First-principles data

| formula | symmetry | system | functional | result |
|---|---|---|---|---|
| Sc₂Pr₂BaO₇ | P4₂/mnm, no. 136 | Mg_Sc center, defect formation energy minimized over growth conditions | r2SCAN with HSE06 band edges | formation energy in the +1 charge state with the Fermi level at the valence band maximum 1.36 eV; formation energy in the 0 charge state with the Fermi level at the valence band maximum 1.15 eV; formation energy in the -1 charge state with the Fermi level at the valence band maximum 2.00 eV |
| CuCaN | P4₂/mmc, no. 131 | C_N center, defect formation energy minimized over growth conditions | r2SCAN with HSE06 band edges | formation energy in the +1 charge state with the Fermi level at the valence band maximum 2.09 eV; formation energy in the -1 charge state with the Fermi level at the valence band maximum 3.84 eV |